Calculated properties

Compound  Case  Functional  Remark  Result
gaseous CrOF2  name: difluorooxochromium  binary-encounter-Bethe (BEB) theory on G0W0 levels//ωB97X-D3(BJ)  not checked against measurements  total EI cross section (12 eV) 0.00442 Å²; total EI cross section (15 eV) 0.146 Å²; total EI cross section (20 eV) 1.35 Å²; total EI cross section (30 eV) 3.44 Å²; total EI cross section (50 eV) 5.65 Å²; total EI cross section (70 eV) 6.60 Å²
gaseous AlH2(vinyl)  name: dihydrido(vinyl)aluminium  binary-encounter-Bethe (BEB) theory on G0W0 levels//ωB97X-D3(BJ)  not checked against measurements  total EI cross section (12 eV) 0.440 Å²; total EI cross section (15 eV) 1.75 Å²; total EI cross section (20 eV) 4.10 Å²; total EI cross section (30 eV) 7.12 Å²; total EI cross section (50 eV) 9.13 Å²; total EI cross section (70 eV) 9.29 Å²
gaseous TiMeCl3  name: trichloro(methyl)titanium  binary-encounter-Bethe (BEB) theory on G0W0 levels//ωB97X-D3(BJ)  not checked against measurements  total EI cross section (12 eV) 0.0956 Å²; total EI cross section (15 eV) 2.11 Å²; total EI cross section (20 eV) 6.31 Å²; total EI cross section (30 eV) 11.8 Å²; total EI cross section (50 eV) 16.0 Å²; total EI cross section (70 eV) 16.7 Å²
gaseous WOF4(NHMe2)  name: (dimethylamine)tetrafluorooxotungsten  binary-encounter-Bethe (BEB) theory on G0W0 levels//ωB97X-D3(BJ)  not checked against measurements  total EI cross section (12 eV) 0.0395 Å²; total EI cross section (15 eV) 0.563 Å²; total EI cross section (20 eV) 3.74 Å²; total EI cross section (30 eV) 9.53 Å²; total EI cross section (50 eV) 15.3 Å²; total EI cross section (70 eV) 17.5 Å²
gaseous IrOF2  name: difluorooxoiridium  binary-encounter-Bethe (BEB) theory on Hartree-Fock orbitals with an ωB97M-V threshold  not checked against measurements  total EI cross section (12 eV) 0.0348 Å²
gaseous SnCl(NH2)3  name: triamidochlorotin  binary-encounter-Bethe (BEB) theory on G0W0 levels//ωB97X-D3(BJ)  not checked against measurements  total EI cross section (12 eV) 0.629 Å²; total EI cross section (15 eV) 2.52 Å²; total EI cross section (20 eV) 6.00 Å²; total EI cross section (30 eV) 10.8 Å²; total EI cross section (50 eV) 14.7 Å²; total EI cross section (70 eV) 15.5 Å²
gaseous Hmmp  name: 1-methoxy-2-methyl-2-propanol  binary-encounter-Bethe (BEB) theory on G0W0 levels//ωB97X-D3(BJ)  not checked against measurements  total EI cross section (12 eV) 0.290 Å²; total EI cross section (15 eV) 1.65 Å²; total EI cross section (20 eV) 5.34 Å²; total EI cross section (30 eV) 11.2 Å²; total EI cross section (50 eV) 16.4 Å²; total EI cross section (70 eV) 17.7 Å²
gaseous GeFBr  name: bromofluorogermylene  binary-encounter-Bethe (BEB) theory on G0W0 levels//ωB97X-D3(BJ)  not checked against measurements  total EI cross section (12 eV) 0.412 Å²; total EI cross section (15 eV) 1.62 Å²; total EI cross section (20 eV) 3.67 Å²; total EI cross section (30 eV) 6.31 Å²; total EI cross section (50 eV) 8.26 Å²; total EI cross section (70 eV) 8.57 Å²
gaseous TeOF2  name: difluorooxotellurium  binary-encounter-Bethe (BEB) theory on G0W0 levels//ωB97X-D3(BJ)  not checked against measurements  total EI cross section (12 eV) 0.0220 Å²; total EI cross section (15 eV) 0.491 Å²; total EI cross section (20 eV) 1.86 Å²; total EI cross section (30 eV) 4.26 Å²; total EI cross section (50 eV) 6.67 Å²; total EI cross section (70 eV) 7.54 Å²
gaseous SiOI2  name: diiodooxosilicon  binary-encounter-Bethe (BEB) theory on G0W0 levels//ωB97X-D3(BJ)  not checked against measurements  total EI cross section (12 eV) 0.750 Å²; total EI cross section (15 eV) 3.14 Å²; total EI cross section (20 eV) 6.75 Å²; total EI cross section (30 eV) 11.2 Å²; total EI cross section (50 eV) 14.2 Å²; total EI cross section (70 eV) 14.4 Å²
gaseous OsO2F  name: fluorodioxoosmium  binary-encounter-Bethe (BEB) theory on Hartree-Fock orbitals with an ωB97M-V threshold  not checked against measurements; its ionization threshold is unsure  total EI cross section (12 eV) 0.0474 Å²
gaseous YCl3(PMe3)  name: trichloro(trimethylphosphine)yttrium  binary-encounter-Bethe (BEB) theory on G0W0 levels//ωB97X-D3(BJ)  not checked against measurements  total EI cross section (12 eV) 0.876 Å²; total EI cross section (15 eV) 4.71 Å²; total EI cross section (20 eV) 11.4 Å²; total EI cross section (30 eV) 20.3 Å²; total EI cross section (50 eV) 27.0 Å²; total EI cross section (70 eV) 27.9 Å²
gaseous SiHCl2I  name: dichloroiodosilane  binary-encounter-Bethe (BEB) theory on G0W0 levels//ωB97X-D3(BJ)  not checked against measurements  total EI cross section (12 eV) 0.608 Å²; total EI cross section (15 eV) 2.76 Å²; total EI cross section (20 eV) 6.69 Å²; total EI cross section (30 eV) 11.6 Å²; total EI cross section (50 eV) 14.9 Å²; total EI cross section (70 eV) 15.2 Å²
gaseous SnO(OH)  name: hydroxooxotin  binary-encounter-Bethe (BEB) theory on G0W0 levels//ωB97X-D3(BJ)  not checked against measurements  total EI cross section (12 eV) 0.246 Å²; total EI cross section (15 eV) 1.19 Å²; total EI cross section (20 eV) 2.87 Å²; total EI cross section (30 eV) 5.10 Å²; total EI cross section (50 eV) 6.98 Å²; total EI cross section (70 eV) 7.44 Å²
gaseous BH2(OSiMe3)  name: (trimethylsiloxy)borane  binary-encounter-Bethe (BEB) theory on G0W0 levels//ωB97X-D3(BJ)  not checked against measurements  total EI cross section (12 eV) 0.271 Å²; total EI cross section (15 eV) 1.60 Å²; total EI cross section (20 eV) 5.57 Å²; total EI cross section (30 eV) 11.2 Å²; total EI cross section (50 eV) 15.8 Å²; total EI cross section (70 eV) 16.7 Å²
gaseous GeF2I2  name: difluorodiiodogermane  binary-encounter-Bethe (BEB) theory on G0W0 levels//ωB97X-D3(BJ)  not checked against measurements  total EI cross section (12 eV) 0.735 Å²; total EI cross section (15 eV) 2.86 Å²; total EI cross section (20 eV) 6.30 Å²; total EI cross section (30 eV) 10.9 Å²; total EI cross section (50 eV) 14.1 Å²; total EI cross section (70 eV) 14.6 Å²
gaseous CoFCl2  name: dichlorofluorocobalt  binary-encounter-Bethe (BEB) theory on Hartree-Fock orbitals with an ωB97M-V threshold  not checked against measurements  total EI cross section (12 eV) 0.00225 Å²
gaseous Ta(CH2SiMe3)Cl4  name: tetrachloro(trimethylsilylmethyl)tantalum  binary-encounter-Bethe (BEB) theory on Hartree-Fock orbitals with an ωB97M-V threshold  not checked against measurements  total EI cross section (12 eV) 0.226 Å²; total EI cross section (15 eV) 2.64 Å²; total EI cross section (20 eV) 9.87 Å²; total EI cross section (30 eV) 19.8 Å²; total EI cross section (50 eV) 27.9 Å²; total EI cross section (70 eV) 29.5 Å²
gaseous BF3(SMe2)  name: (dimethyl sulfide)trifluoroboron  binary-encounter-Bethe (BEB) theory on G0W0 levels//ωB97X-D3(BJ)  not checked against measurements  total EI cross section (12 eV) 0.128 Å²; total EI cross section (15 eV) 0.708 Å²; total EI cross section (20 eV) 3.25 Å²; total EI cross section (30 eV) 7.91 Å²; total EI cross section (50 eV) 12.4 Å²; total EI cross section (70 eV) 13.8 Å²
gaseous BH3(PH3)  name: trihydrido(phosphine)boron  binary-encounter-Bethe (BEB) theory on G0W0 levels//ωB97X-D3(BJ)  not checked against measurements  total EI cross section (12 eV) 0.204 Å²; total EI cross section (15 eV) 1.32 Å²; total EI cross section (20 eV) 3.47 Å²; total EI cross section (30 eV) 6.33 Å²; total EI cross section (50 eV) 8.19 Å²; total EI cross section (70 eV) 8.32 Å²
gaseous NHMe  name: methylaminyl radical  binary-encounter-Bethe (BEB) theory on G0W0 levels//ωB97X-D3(BJ)  not checked against measurements  total EI cross section (12 eV) 0.126 Å²; total EI cross section (15 eV) 0.535 Å²; total EI cross section (20 eV) 1.67 Å²; total EI cross section (30 eV) 3.45 Å²; total EI cross section (50 eV) 5.02 Å²; total EI cross section (70 eV) 5.41 Å²
gaseous Ni(OH)(hfac)  name: (hexafluoroacetylacetonato)(hydroxo)nickel  binary-encounter-Bethe (BEB) theory on G0W0 levels//ωB97X-D3(BJ)  not checked against measurements  total EI cross section (12 eV) 0.249 Å²; total EI cross section (15 eV) 1.21 Å²; total EI cross section (20 eV) 4.21 Å²; total EI cross section (30 eV) 10.8 Å²; total EI cross section (50 eV) 18.2 Å²; total EI cross section (70 eV) 21.3 Å²
gaseous RuH2(PF3)4  name: dihydridotetrakis(trifluorophosphine)ruthenium  binary-encounter-Bethe (BEB) theory on Hartree-Fock orbitals with an ωB97M-V threshold  not checked against measurements  total EI cross section (12 eV) 0.155 Å²; total EI cross section (15 eV) 1.13 Å²; total EI cross section (20 eV) 3.43 Å²
gaseous GaCl3(py)  name: trichloro(pyridine)gallium  binary-encounter-Bethe (BEB) theory on Hartree-Fock orbitals with an ωB97M-V threshold  not checked against measurements  total EI cross section (12 eV) 0.348 Å²
gaseous Si(GeH3)Cl3  name: trichloro(germyl)silane  binary-encounter-Bethe (BEB) theory on G0W0 levels//ωB97X-D3(BJ)  not checked against measurements  total EI cross section (12 eV) 0.197 Å²; total EI cross section (15 eV) 2.37 Å²; total EI cross section (20 eV) 6.92 Å²; total EI cross section (30 eV) 12.9 Å²; total EI cross section (50 eV) 17.1 Å²; total EI cross section (70 eV) 17.6 Å²
gaseous V(NtBu)Cl3  name: (tert-butylimido)trichlorovanadium  binary-encounter-Bethe (BEB) theory on G0W0 levels//ωB97X-D3(BJ)  not checked against measurements  total EI cross section (12 eV) 0.397 Å²; total EI cross section (15 eV) 3.33 Å²; total EI cross section (20 eV) 9.55 Å²; total EI cross section (30 eV) 18.2 Å²; total EI cross section (50 eV) 25.2 Å²; total EI cross section (70 eV) 26.7 Å²
gaseous Cu(hfac)2  name: bis(hexafluoroacetylacetonato)copper  binary-encounter-Bethe (BEB) theory on G0W0 levels//ωB97X-D3(BJ)  not checked against measurements  total EI cross section (12 eV) 0.385 Å²; total EI cross section (15 eV) 1.57 Å²; total EI cross section (20 eV) 6.32 Å²; total EI cross section (30 eV) 17.5 Å²; total EI cross section (50 eV) 30.2 Å²; total EI cross section (70 eV) 35.6 Å²